We ran HSE06 ΔSCF on r²SCAN+rVV10 geometries on a surface Mg atom (bonded to 5 O, and to N of the adsorbate; 0.2 Å above the adsorbate-free surface's top heavy atom; one of 3 alike) beside intact adsorbed ZrCp(NMe2)3 on clean MgO(100) (adsorption density 0.71 nm⁻²) (remark: its lab check passed, but had no case like this; its calibration, in a metal, may not carry over; a bond of the surface opens) and found that its Mg 2p3/2 XPS binding energy referred to the vacuum level of the surface before adsorption and calibrated to a single measured peak is 53.67 eV.